First-principles data

formula & case & functional & remark & thermochemical threshold energy at 0 K [eV] \\
\hline
gas-phase dissociative electron attachment e⁻ + SiMe3(NC4H8) → SiMe2(NC4H8) + CH3⁻ & ligand: pyrrolidino & B2GP-PLYP-D3(BJ)//ωB97X-D3(BJ) & not checked against measurements & 3.82 \\